Computed values

* interstitial O in non-crystalline In-Ga oxide of metal ratio In:Ga = 3:1, at a site where it rests at charge 0 as a peroxide ion, with O bonded to Ga at 2.04 Å, In at 2.14 Å, and O bonded to In at 2.16 Å, In at 2.32 Å, In at 2.40 Å: HSE06 (relaxed in HSE06) (remark: a learned potential made the glass; not checked against measurements, and a related check on crystals missed; one site in one model; includes a lasting rearrangement of the glass) (0/-) charge transition level below the CBM -0.01 eV
* interstitial H in non-crystalline In-Hf oxide of metal ratio In:Hf = 5:1, 155-atom sample no. 4: DD-PBE0 (remark: a learned potential made the glass; not checked against measurements) conduction band minimum minus the (+1/-1) transition level from the lowest formation energy over sites in each charge state (only the hydride included for -1) -0.68 eV, (+1/-1) charge transition level below the conduction band minimum, between the most stable site of each charge state 0.11 eV
* oxygen vacancy (V_O) in amorphous indium tungsten zinc oxide with In:W:Zn = 3:1:2, mean over sites: r2SCAN (remark: a learned potential made the glass; not checked against measurements; the RPA puts such levels lower in energy; single trapped electrons weren't searched, and may be lower in hybrids; at some sites another trap is over 1 eV lower) ε(+2/0) referenced downward from E_CBM, both charge states constrained to one site 0.22 eV
* H interstitial in amorphous In-Sn-Zn-O (In:Sn:Zn = 1:1:1), mean over samples: HSE06 (relaxed in HSE06) (remark: a learned potential made the glass; not checked against measurements; the RPA puts such levels lower in energy) conduction band minimum minus the (+1/-1) transition level from the lowest formation energy over sites in each charge state (only the hydride included for -1) -1.19 eV
* H interstitial in amorphous In-Si-Zn-O (In:Si:Zn = 3:1:2), 145-atom sample no. 6: HSE06 (relaxed in HSE06) (remark: a learned potential made the glass; not checked against measurements; the RPA puts such levels lower in energy) conduction band minimum minus the (+1/-1) transition level from the lowest formation energy over sites in each charge state (only the hydride included for -1) -0.65 eV, (+1/-1) charge transition level below the conduction band minimum, between the most stable site of each charge state -0.26 eV
* O interstitial in amorphous In-Ga-Zn-O (In:Ga:Zn = 3:1:1), at a site where it rests at charge 0 as a peroxide ion, with O bonded to In at 2.26 Å, In at 2.29 Å, In at 2.31 Å, and O bonded to In at 2.27 Å, In at 2.28 Å: HISS (remark: a learned potential made the glass; not checked against measurements, and a related check on crystals missed; a single hole may be bound too weakly; one site in one model; includes a lasting rearrangement of the glass) (-/2-) charge transition level below the CBM 0.82 eV, (-/2-) charge transition level above the VBM 2.08 eV
* interstitial O in amorphous Ga-Zn oxide (Ga:Zn = 2:1), mean over sites: HSE06 (relaxed in HSE06) (remark: a learned potential made the glass; not checked against measurements, and a related check on crystals missed; the RPA puts such levels lower in energy) (0/2-) charge transition level below the CBM 1.64 eV
* 2H-MoS2 [P63/mmc], Er on Mo's site: DD-RSH-CAM (remark: this method missed its lab check; 4f levels left out) (-/2-) charge transition level below the CBM 0.52 eV
* Cl on O's site in amorphous In-Ga oxide (In:Ga = 1:5), at an O site originally bonded to Ga at 1.84 Å, Ga at 1.84 Å, Ga at 1.92 Å: r2SCAN (remark: a learned potential made the glass; not checked against measurements; one site in one model; one of its charges may have a lower form; includes a lasting rearrangement of the glass) (+/-) charge transition level below the CBM -0.16 eV
* an O vacancy holding one H in amorphous In-Ti oxide (In:Ti = 5:1), mean over sites: HSE06 (remark: a learned potential made the glass; not checked against measurements; the RPA puts such levels lower in energy; single trapped electrons weren't searched, and may be lower in hybrids; some of its traps are shallow in r2SCAN, and may ionise in a larger cell; leaves out sites that trap nothing; at some sites another trap is over 1 eV lower) (+/-) charge transition level below the CBM -0.76 eV, energy separation EC − ET for the +1/-1 transition, each charge state having made any downhill hop -0.84 eV
* N on O's site in amorphous InGaZnO4, at an O site originally bonded to Ga at 1.92 Å, Zn at 2.00 Å, Ga at 2.11 Å, In at 2.25 Å: HISS (remark: a learned potential made the glass; not checked against measurements, and a related check on crystals missed; a single hole may be bound too weakly; one site in one model) (+/0) charge transition level below the CBM 0.98 eV, (+/0) charge transition level above the VBM 2.33 eV
* Si2ON2 [Cmc21], Ru interstitial: HSE06 (remark: a lower state may be missing; less sure for a partly filled d or f shell; a charge may not be stable; the carriers may be the host's own; the host's gap may be too narrow; this method missed its lab check) (2-/3-) charge transition level below the CBM 0.11 eV
* Cl_O in amorphous Ga-Zn oxide (Ga:Zn = 5:1), at an O site originally bonded to Ga at 1.79 Å, Ga at 1.88 Å, Ga at 1.91 Å: HSE06 (relaxed in HSE06) (remark: a learned potential made the glass; not checked against measurements; one site in one model; the ion has left its site, so it's more like an interstitial near a neutral vacancy) (+/-) charge transition level below the CBM 0.73 eV
* beta-Si3N4 [P63/m], Re replacing Si: r2SCAN with HSE06 band edges (remark: spin-orbit coupling matters here, and is left out; less sure for a partly filled d or f shell; an unsure finite-size correction; the host's gap may be too narrow) (-/3-) charge transition level below the CBM 1.46 eV, (3-/4-) charge transition level below the CBM 0.53 eV
* O interstitial in amorphous In-Ga-Zn-O (In:Ga:Zn = 3:2:1), at a site where it rests at charge 0 as a peroxide ion, with O bonded to Ga at 1.88 Å, In at 2.26 Å, and O bonded to In at 2.10 Å, In at 2.24 Å: DD-PBE0 (remark: a learned potential made the glass; not checked against measurements, and a related check on crystals missed; a single hole may be bound too weakly; one site in one model) (0/-) charge transition level below the CBM 0.51 eV, (-/2-) charge transition level below the CBM 1.95 eV, (0/-) charge transition level above the VBM 2.77 eV, (-/2-) charge transition level above the VBM 1.33 eV
* LiNbO3-type TaLiO3, Zn replacing Li: DD-RSH-CAM (remark: this method missed its lab check) (+/0) charge transition level below the CBM 0.37 eV